1T'-TaTe2 [C2/m], I substituting for Te (site 2 of 3), 1 in 18
functional: optB88-vdW
remark: doubtful: the cells may differ in a second way, such as a distortion that only some of them made, so their differences needn't come from the stated change
density of electronic states g(E) within roughly 0.4 eV on either side of the Fermi level: 0.387 states/eV per atom